Simulation summary

wurtzite gallium nitride, Be–Be complex (BeGa–BeGa), charge -1, spin 1/2, about Cs symmetry, nucleus: Ga with 4 N at 1.93 to 1.96 Å, 1.94 Å from the atom with the most spin, mean of 2 alike; PBEsol on HSE06 geometries; ⁶⁹Ga quadrupole coupling constant 11.3 MHz; N↑ − N↓ in the atom's Voronoi cell -0.002 electrons